Calculated properties

Bi4PdRh [P2/m] was studied in PBEsol (remark: doubtful: the cell and its end members may not have kept one structure), where its mixing energy relative to Bi₂Pd and Bi₂Rh in the I4/mmm structure equals -16.97 meV/atom.
Within r2SCAN+D3(BJ)-ATM, monoclinic Rh₃PdBi₈ [C2/m] (remark: doubtful: the cell and its end members may not have kept one structure) is found to have a mixing energy relative to Bi₂Pd and Bi₂Rh in the I4/mmm structure of -14.75 meV/atom.